| compound | space group | method | result |
|---|---|---|---|
| CuMgNiF6 | #102 | DFT-HSE06 | largest absolute integrated magnetization in any Ni atomic sphere 1.75 μ_B; largest absolute integrated magnetization in any Cu atomic sphere 0.85 μ_B |
| BiWO2 | #166 | DFT-HSE06 | largest absolute integrated magnetization in any W atomic sphere 1.47 μ_B |